First-principles data

Compound  Space group  Method  Result
hexagonal Hf2N2Se  P6_3/mmc  r2SCAN meta-GGA  percent change in lattice parameter a per 1% change in volume 0.30; percentage lattice strain Δc/c at 1% volume dilatation 0.39
Mn2SiO4  Pnma  r2SCAN+U  percent change in lattice parameter a per 1% change in volume 0.49; per cent change in b-axis length for a unit-cell volume change of 1 per cent 0.28; percentage lattice strain Δc/c at 1% volume dilatation 0.22
hexagonal SnYb2  P6_3/mmc  r2SCAN meta-GGA  percent change in lattice parameter a per 1% change in volume 0.27; percentage lattice strain Δc/c at 1% volume dilatation 0.45
YFe2Si2  I4/mmm  r2SCAN meta-GGA  percent change in lattice parameter a per 1% change in volume 0.35; percentage lattice strain Δc/c at 1% volume dilatation 0.31